Simulation summary

The Cd_{In} defect in Rh₂InSi (P4/mmm, tetragonal) (1 in 8) was studied in GGA-PBEsol, where its density of states within about 0.4 eV of the Fermi energy equals 0.320 states/eV per atom.